Compound  Symmetry  Functional  Result
Ru2Ca2Si2C  C2/m  r2SCAN  Bader volume averaged over Ca sites 13.2 Å^3; Bader volume averaged over Ru sites 20.8 Å^3; Bader volume averaged over Si sites 19.8 Å^3; Bader volume averaged over C sites 13.8 Å^3
PdCeCsCl6  C2  r2SCAN+U  Bader volume averaged over Cs sites 39.1 Å^3; Bader volume averaged over Ce sites 20.7 Å^3; Bader volume averaged over Pd sites 18.2 Å^3; Bader volume averaged over Cl sites 32.6 Å^3